First-principles data

DFT-LDA gives alpha-Ta2C (P-3m1) (+2.25% shear strain between [1-100] and [0001]) (remark: doubtful: the k-mesh, or the interpolation on it, may be too coarse) a N(E) within ~0.2 eV of E<sub>F</sub> of 0.254 states/eV per atom.